Q: What does SevenNet-0 (machine-learned potential) give for monoclinic YSc6InN8 (C2/m) ((001)-plane biaxial strain: +3%, cell clamped out of plane)?
A: The E_strained − E_unstrained is 29.21 meV atom⁻¹ and the average in-plane normal stress (+ tensile, − compressive) is 12.09 GPa.

Task: estimate the SevenNet-l3i5 (machine-learned potential) result for tetragonal Sr2CuGaO3S (P4/nmm) (+1.8% shear deformation between [001] and [110]).
Answer: E_strained − E_unstrained 0.724 meV atom⁻¹ and shear stress 0.854 GPa